First-principles data

We ran PBE0-D3(BJ) on r2SCAN+rVV10 geometries on the reaction Si-N + HCl → Si-Cl + H-N of one molecule with one Si-N bond in Si$_{40}$O$_{40}$N$_{18}$C$_{10}$H$_{14}$ model of amorphous SiOCN with 11 at.% hydrogen (single site selected for low E$_{TS}$, d(Si–N) = 1.72 Å, attacked Si bonded to 1 O + 3 N, leaving N to 1 H + 2 Si at θ = 116°, 116° from this bond) (remark: the glass is a bond-switching model) and found that its computed gap of the cell at Γ (before the molecule comes) is 6.04 eV and its computed gap of the cell at Γ (with the molecule beside it, before it reacts) is 6.05 eV.
When the reaction Hf-O + H2 → Hf-H + H-O of one molecule with one Hf-O bond in amorphous HfO$_{2}$ network (one scissile bond of 1.92 Å selected for a low-lying transition state, with 7 O around the target Hf and 2 Hf around the leaving O, whose other bond is at 113° to it) is calculated with PBE0-D3(BJ) on r2SCAN+rVV10 geometries (remark: a learned potential made the glass; the attacked bond doesn't fully break; a higher saddle may lie on the way), the computed gap of the cell at Γ (at the transition state) is 6.19 eV.
When the reaction Ga-O + H2 → Ga-H + H-O of one molecule with one Ga-O bond in amorphous InGaZnO4 (at one 2.13 Å bond picked for a low transition state, with the attacked Ga bonded to 5 O, and the leaving O to 2 Zn, 1 In and 1 Ga at angles of 93°, 121° and 129° to the bond) is calculated with r2SCAN+rVV10 (remark: a learned potential made the glass; reducing the cations instead may be far more favourable), the computed gap of the cell at Γ (at the transition state) is 1.58 eV and the computed gap of the cell at Γ (in the product) is 1.52 eV.
When the reaction Ti-O + H2 → Ti-H + H-O of one molecule with one Ti-O bond in amorphous TiO2 (at one 1.87 Å bond picked for a low transition state, with the attacked Ti bonded to 5 O, and the leaving O to 3 Ti at angles of 101° and 124° to the bond) is calculated with PBE0-D3(BJ) on r2SCAN+rVV10 geometries (remark: a learned potential made the glass; reducing the cations instead may be far more favourable; the attacked bond doesn't fully break), the computed gap of the cell at Γ (at the transition state) is 4.82 eV and the computed gap of the cell at Γ (in the product) is 4.69 eV.
When the reaction Si-H + NH3 → Si-NH2 + H2 of one molecule with one Si-H bond in Si$_{44}$N$_{62}$H$_{26}$ supercell representing amorphous SiN:H with 20 at% H (for a single 1.48 Å bond chosen for its low-energy transition state, bond lengths at the attacked atom Si–H 1.48 Å and Si–N 1.72, 1.73 and 1.75 Å, departing H bound to 1 Si) is calculated with PBE0-D3(BJ) on r2SCAN+rVV10 geometries (remark: the glass is a bond-switching model), the computed gap of the cell at Γ (before the molecule comes) is 5.20 eV, the computed gap of the cell at Γ (with the molecule beside it, before it reacts) is 5.12 eV and the computed gap of the cell at Γ (in the product) is 5.18 eV.
When the reaction Si-Si + H2O → Si-OH + H-Si of one molecule with one Si-Si bond in a-Si:H supercell of composition H$_{12}$Si$_{108}$ (hydrogen atomic fraction 10%) (attack on Si bonded to 4 Si at one representative 2.34 Å bond, displacing Si bonded to 4 Si at 106°, 106° and 109° to the breaking bond) is calculated with r2SCAN+rVV10 (remark: a learned potential made the glass), the computed gap of the cell at Γ (before the molecule comes) is 1.25 eV, the computed gap of the cell at Γ (with the molecule beside it, before it reacts) is 1.25 eV and the computed gap of the cell at Γ (in the product) is 1.12 eV.
When the reaction Si-N + HBr → Si-Br + H-N of one molecule with one Si-N bond in amorphous Si2N2O (at one 1.87 Å bond picked for a low product, with the attacked Si bonded to 1 O and 3 N, and the leaving N to 3 Si at angles of 89° and 153° to the bond) is calculated with PBE0-D3(BJ) on r2SCAN+rVV10 geometries (remark: a learned potential made the glass), the computed gap of the cell at Γ (before the molecule comes) is 4.96 eV, the computed gap of the cell at Γ (with the molecule beside it, before it reacts) is 4.94 eV, the computed gap of the cell at Γ (at the transition state) is 5.02 eV and the computed gap of the cell at Γ (in the product) is 5.12 eV.
We ran PBE0-D3(BJ) on r2SCAN+rVV10 geometries on the reaction Si-N + HF → Si-F + H-N of one molecule with one Si-N bond in Si$_{28}$B$_{24}$N$_{54}$C$_{8}$H$_{10}$ model of amorphous SiBCN with 8 at.% hydrogen (one site chosen for a low TS energy: bond length 1.8 Å, Si under attack bound to 3 N and 1 C, departing N bound to 3 Si at 100° and 107° from the bond) (remark: the glass is a bond-switching model; this glass's gap and easiest reactions may be those of defects; the attacked bond doesn't fully break) and found that its computed gap of the cell at Γ (at the transition state) is 4.36 eV and its computed gap of the cell at Γ (in the product) is 4.33 eV.
We ran r2SCAN+rVV10 on the reaction Si-OH + HF → Si-F + H2O of one molecule with one Si-OH bond in amorphous SiO$_{2}$ network averaging 1/6 OH group per Si atom (model stoichiometry Si$_{36}$O$_{75}$H$_{6}$) (at a representative 1.61 Å Si–O bond, with the attacked Si coordinated by 4 O, and the leaving O by 1 H and 1 Si at 127° to that bond) (remark: the glass is a bond-switching model; the highest of 2 saddles) and found that its computed gap of the cell at Γ (at the transition state) is 5.94 eV.
We ran PBE0-D3(BJ) on r2SCAN+rVV10 geometries on the reaction Y-O + H2O → Y-OH + H-O of one molecule with one Y-O bond in amorphous Y2O3 (at one 2.27 Å bond picked for a low product and as typical, with the attacked Y bonded to 7 O, and the leaving O to 4 Y at angles of 93°, 123° and 133° to the bond) (remark: a learned potential made the glass; the attacked bond doesn't fully break) and found that its computed gap of the cell at Γ (at the transition state) is 5.91 eV and its computed gap of the cell at Γ (in the product) is 6.00 eV.
We ran PBE0-D3(BJ) on r2SCAN+rVV10 geometries on the reaction B-O + HCl → B-Cl + H-O of one molecule with one B-O bond in B/P co-doped amorphous silica (3 B and 2 P per 14 Si, Si$_{28}$B$_{6}$P$_{4}$O$_{75}$ supercell) (attack on B with 3 O ligands, at one bond of length 1.37 Å selected for a low TS, leaving O attached to 1 B and 1 Si at 127° relative to the bond) (remark: the glass is a bond-switching model; the attacked bond doesn't fully break) and found that its computed gap of the cell at Γ (at the transition state) is 7.28 eV and its computed gap of the cell at Γ (in the product) is 7.30 eV.
When the reaction Si-CH3 + NH3 → Si-NH2 + CH4 of one molecule with one Si-CH3 bond in organosilica glass (SiCOH) with Si:CH3 = 3:1 (model composition Si$_{30}$C$_{10}$O$_{55}$H$_{30}$) (at one 1.83 Å Si–C linkage selected for a low-energy saddle point, target Si bonded to 3 O and 1 C, leaving C to 3 H and 1 Si, with Si–C–X angles of 110°, 111° and 112°) is calculated with r2SCAN+rVV10 (remark: the glass is a bond-switching model), the computed gap of the cell at Γ (before the molecule comes) is 6.20 eV, the computed gap of the cell at Γ (with the molecule beside it, before it reacts) is 5.37 eV, the computed gap of the cell at Γ (at the transition state) is 4.21 eV and the computed gap of the cell at Γ (in the product) is 4.98 eV.
When the reaction Ta-O + NH3 → Ta-NH2 + H-O of one molecule with one Ta-O bond in amorphous Ta2O5 (at one 1.92 Å bond picked for a low product, with the attacked Ta bonded to 5 O, and the leaving O to 2 Ta at an angle of 153° to the bond) is calculated with PBE0-D3(BJ) on r2SCAN+rVV10 geometries (remark: a learned potential made the glass), the computed gap of the cell at Γ (before the molecule comes) is 5.48 eV and the computed gap of the cell at Γ (with the molecule beside it, before it reacts) is 5.52 eV.
We ran PBE0-D3(BJ) on r2SCAN+rVV10 geometries on the reaction Si-N + H2O → Si-OH + H-N of one molecule with one Si-N bond in amorphous Hf$_{2}$Si$_{2}$O$_{5}$N$_{2}$ network (single representative site, d(Si–N) = 1.69 Å, attacked Si coordination: 2 O + 2 N, leaving N coordination: 3 Si, ∠Si–N–Si = 120° and 151° to the breaking bond) (remark: a learned potential made the glass) and found that its computed gap of the cell at Γ (before the molecule comes) is 4.85 eV and its computed gap of the cell at Γ (with the molecule beside it, before it reacts) is 4.97 eV.
We ran PBE0-D3(BJ) on r2SCAN+rVV10 geometries on the reaction Si-O + H2O → Si-OH + H-O of one molecule with one Si-O bond in amorphous SiOₓ with x = 1.75 (modelled as Si40O70) (at one 1.63 Å bond picked for a low transition state, with the attacked Si bonded to 4 O, and the leaving O to 2 Si at an angle of 137° to the bond) (remark: the glass is a bond-switching model) and found that its computed gap of the cell at Γ (before the molecule comes) is 6.54 eV, its computed gap of the cell at Γ (with the molecule beside it, before it reacts) is 6.52 eV, its computed gap of the cell at Γ (at the transition state) is 6.60 eV and its computed gap of the cell at Γ (in the product) is 6.62 eV.
When the reaction Si-C + HBr → Si-Br + H-C of one molecule with one Si-C bond in non-crystalline SiCN hydrogenated to 39 at.% H (cell formula Si$_{36}$N$_{22}$C$_{28}$H$_{54}$) (at one 1.92 Å Si–C linkage selected for a low-energy saddle point, target Si bonded to 2 N and 2 C, leaving C to 1 H and 3 Si, with Si–C–X angles of 93°, 102° and 146°) is calculated with r2SCAN+rVV10 (remark: the glass is a bond-switching model), the computed gap of the cell at Γ (before the molecule comes) is 3.94 eV, the computed gap of the cell at Γ (with the molecule beside it, before it reacts) is 3.95 eV and the computed gap of the cell at Γ (in the product) is 3.67 eV.
We ran PBE0-D3(BJ) on r2SCAN+rVV10 geometries on the reaction La-O + H2O → La-OH + H-O of one molecule with one La-O bond in amorphous La$_{2}$Si$_{2}$O$_{7}$ network (at a representative 2.64 Å La–O bond, with the attacked La coordinated by 8 O, and the leaving O by 1 Si and 3 La at 94°, 98° and 113° to that bond) (remark: a learned potential made the glass) and found that its computed gap of the cell at Γ (before the molecule comes) is 6.96 eV and its computed gap of the cell at Γ (with the molecule beside it, before it reacts) is 7.03 eV.
When the reaction Si-O + HF → Si-F + H-O of one molecule with one Si-O bond in amorphous Al$_{2}$SiO$_{5}$ network (attack at Si 4-fold coordinated by O, leaving O linked to 1 Si and 1 Al with a 155° bond angle, one 1.61 Å bond chosen for low product energy) is calculated with PBE0-D3(BJ) on r2SCAN+rVV10 geometries (remark: a learned potential made the glass), the computed gap of the cell at Γ (before the molecule comes) is 6.47 eV.
When the reaction Si-CH3 + H2O → Si-OH + CH4 of one molecule with one Si-CH3 bond in amorphous carbon-doped silicon oxide (SiCOH) with a methyl/Si molar ratio of unity (represented by Si$_{22}$C$_{22}$O$_{33}$H$_{66}$) (one typical bond, r = 1.84 Å, θ(Si–C–X) = 109°/112°/112°, nearest neighbors of attacked Si: 3 O and 1 C, of leaving C: 3 H and 1 Si) is calculated with PBE0-D3(BJ) on r2SCAN+rVV10 geometries (remark: the glass is a bond-switching model), the computed gap of the cell at Γ (before the molecule comes) is 7.60 eV, the computed gap of the cell at Γ (with the molecule beside it, before it reacts) is 7.62 eV, the computed gap of the cell at Γ (at the transition state) is 7.28 eV and the computed gap of the cell at Γ (in the product) is 7.65 eV.
We ran PBE0-D3(BJ) on r2SCAN+rVV10 geometries on the reaction Na-O + H2O → Na-OH + H-O of one molecule with one Na-O bond in amorphous Na$_{2}$Si$_{2}$O$_{5}$ network (at a representative 2.2 Å Na–O bond, with the attacked Na coordinated by 6 O, and the leaving O by 1 Si and 3 Na at 93°, 103° and 124° to that bond) (remark: a learned potential made the glass) and found that its computed gap of the cell at Γ (before the molecule comes) is 6.20 eV and its computed gap of the cell at Γ (with the molecule beside it, before it reacts) is 6.18 eV.
When the reaction Mg-O + H2O → Mg-OH + H-O of one molecule with one Mg-O bond in amorphous MgAl2O4 (at one 1.97 Å bond picked for a low transition state, with the attacked Mg bonded to 5 O, and the leaving O to 1 Al and 2 Mg at angles of 94° and 137° to the bond) is calculated with PBE0-D3(BJ) on r2SCAN+rVV10 geometries (remark: a learned potential made the glass), the computed gap of the cell at Γ (before the molecule comes) is 5.84 eV.
We ran r2SCAN+rVV10 on the reaction La-O + NH3 → La-NH2 + H-O of one molecule with one La-O bond in amorphous LaAlO$_{3}$ network (one bond chosen for a low-lying TS, d(La–O) = 2.28 Å, ∠La–O–La = 103° and 114° from this bond, 6 O on the attacked La, 3 La on the leaving O) (remark: a learned potential made the glass; the attacked bond doesn't fully break) and found that its computed gap of the cell at Γ (at the transition state) is 4.14 eV and its computed gap of the cell at Γ (in the product) is 4.12 eV.
We ran PBE0-D3(BJ) on r2SCAN+rVV10 geometries on the reaction As-Se + H2O → As-OH + H-Se of one molecule with one As-Se bond in amorphous As$_{2}$Se$_{3}$ network (single site chosen for a low-energy TS and product: bond length 2.4 Å, As under attack bound to 3 Se, departing Se bound to 2 As with a bond angle of 86°) (remark: a learned potential made the glass; the molecule falls apart with next to no barrier) and found that its computed gap of the cell at Γ (in the product) is 2.52 eV.
When the reaction Si-O + HF → Si-F + H-O of one molecule with one Si-O bond in low-density amorphous SiO$_{2}$ network (one scissile bond of 1.61 Å selected for a low-lying transition state, with 4 O around the target Si and 2 Si around the leaving O, whose other bond is at 125° to it) is calculated with PBE0-D3(BJ) on r2SCAN+rVV10 geometries (remark: the glass is a bond-switching model), the computed gap of the cell at Γ (before the molecule comes) is 8.24 eV, the computed gap of the cell at Γ (with the molecule beside it, before it reacts) is 8.22 eV and the computed gap of the cell at Γ (in the product) is 8.24 eV.
When the reaction P-O + H2 → P-H + H-O of one molecule with one P-O bond in phosphosilicate glass (PSG) with P:Si = 1:8 (Si$_{32}$P$_{4}$O$_{74}$ model) (attack on P with 4 O ligands, at one bond of length 1.58 Å selected for a low TS, leaving O attached to 1 P and 1 Si at 143° relative to the bond) is calculated with PBE0-D3(BJ) on r2SCAN+rVV10 geometries (remark: the glass is a bond-switching model; the highest of 2 saddles; the H passes by way of another atom; a higher saddle may lie on the way), the computed gap of the cell at Γ (at the transition state) is 6.10 eV.
When the reaction Si-N + H2 → Si-H + H-N of one molecule with one Si-N bond in amorphous Si$_{3}$N$_{4}$ network (for one representative 1.74 Å Si–N bond, attacked Si coordinated by 4 N, leaving N by 3 Si, at 109° and 130° to the breaking bond) is calculated with PBE0-D3(BJ) on r2SCAN+rVV10 geometries (remark: a learned potential made the glass; the attacked bond doesn't fully break), the computed gap of the cell at Γ (at the transition state) is 4.95 eV and the computed gap of the cell at Γ (in the product) is 4.95 eV.
When the reaction Si-N + NH3 → Si-NH2 + H-N of one molecule with one Si-N bond in amorphous Si$_{4}$O$_{5}$N$_{2}$ network (one reaction site chosen for its low-lying saddle point, scissile bond 1.81 Å, target Si with a first shell of 2 O and 2 N, leaving N shared by 3 Si at 86° and 150° to the scissile bond) is calculated with PBE0-D3(BJ) on r2SCAN+rVV10 geometries (remark: a learned potential made the glass), the computed gap of the cell at Γ (before the molecule comes) is 6.73 eV, the computed gap of the cell at Γ (with the molecule beside it, before it reacts) is 6.41 eV, the computed gap of the cell at Γ (at the transition state) is 5.93 eV and the computed gap of the cell at Γ (in the product) is 6.51 eV.
We ran PBE0-D3(BJ) on r2SCAN+rVV10 geometries on the reaction Al-O + HBr → Al-Br + H-O of one molecule with one Al-O bond in amorphous Al$_{2}$O$_{3}$ network (for one representative 1.79 Å Al–O bond, attacked Al coordinated by 4 O, leaving O by 3 Al, at 125° and 134° to the breaking bond) (remark: a learned potential made the glass; the molecule falls apart with no barrier) and found that its computed gap of the cell at Γ (in the product) is 5.72 eV.
We ran PBE0-D3(BJ) on r2SCAN+rVV10 geometries on the reaction Si-C + HF → Si-F + H-C of one molecule with one Si-C bond in non-crystalline SiCN hydrogenated to 21 at.% H (cell formula Si$_{46}$N$_{32}$C$_{26}$H$_{28}$) (one typical bond, r = 1.91 Å, θ(Si–C–X) = 97°/112°/127°, nearest neighbors of attacked Si: 2 N and 2 C, of leaving C: 1 H and 3 Si) (remark: the glass is a bond-switching model; this glass's gap and easiest reactions may be those of defects) and found that its computed gap of the cell at Γ (before the molecule comes) is 4.65 eV, its computed gap of the cell at Γ (with the molecule beside it, before it reacts) is 4.67 eV, its computed gap of the cell at Γ (at the transition state) is 4.51 eV and its computed gap of the cell at Γ (in the product) is 4.47 eV.
We ran PBE0-D3(BJ) on r2SCAN+rVV10 geometries on the reaction Hf-O + H2O → Hf-OH + H-O of one molecule with one Hf-O bond in amorphous HfSiO4 (at one 1.87 Å bond picked for a low product, with the attacked Hf bonded to 6 O, and the leaving O to 2 Hf at an angle of 149° to the bond) (remark: a learned potential made the glass; the molecule splits at another bond first; the attacked bond doesn't fully break) and found that its computed gap of the cell at Γ (in the product) is 6.67 eV.
We ran PBE0-D3(BJ) on r2SCAN+rVV10 geometries on the reaction Si-CH3 + HF → Si-F + CH4 of one molecule with one Si-CH3 bond in organosilica glass (SiCOH) with Si:CH3 = 3:2 (model composition Si$_{27}$C$_{18}$O$_{45}$H$_{54}$) (one typical bond, r = 1.83 Å, θ(Si–C–X) = 110°/110°/113°, nearest neighbors of attacked Si: 3 O and 1 C, of leaving C: 3 H and 1 Si) (remark: the glass is a bond-switching model) and found that its computed gap of the cell at Γ (before the molecule comes) is 7.91 eV, its computed gap of the cell at Γ (with the molecule beside it, before it reacts) is 8.00 eV, its computed gap of the cell at Γ (at the transition state) is 7.92 eV and its computed gap of the cell at Γ (in the product) is 7.91 eV.
When the reaction Al-O + H2O → Al-OH + H-O of one molecule with one Al-O bond in amorphous Zr$_{2}$Al$_{2}$O$_{7}$ network (at a 1.82 Å scissile bond chosen as representative, where the attacked aluminum has 5 O ligands and the leaving oxygen binds 1 Al and 2 Zr at 108° and 136° to the bond) is calculated with r2SCAN+rVV10 (remark: a learned potential made the glass), the computed gap of the cell at Γ (before the molecule comes) is 4.29 eV and the computed gap of the cell at Γ (with the molecule beside it, before it reacts) is 4.34 eV.